First-principles data

Crystal & Space group & System & Theory & Remark & ΔP$_{min}$, lowest principal value of the transition-state elastic dipole tensor less the orientational average of the ground-state one (P > 0 for expansion) [eV] & Intermediate principal value of the saddle-point elastic dipole tensor relative to the orientation-averaged ground state (positive = expansive) [eV] & max. principal value of the migration dipole tensor, transition state minus orientational average of the ground state (> 0 for expansion) [eV] \\
\hline
zinc-blende InP & F-43m & Be migration by the vacancy mechanism, path: the lowest for long-range travel, on In's site, paired with a vacancy of In, charge -4 & HSE06 & the pair may not be bound; the same calculation in r2SCAN missed its lab check & -0.2 & 3.4 & 8.6 \\
cubic yttrium oxide & - & Mg–vacancy pair moving on the Y sublattice, path: the lowest for long-range travel, charge -4 & r2SCAN & the pair may not be bound; a rival form or path lies close; not checked against measurements & -10.1 & -6.3 & 4.7 \\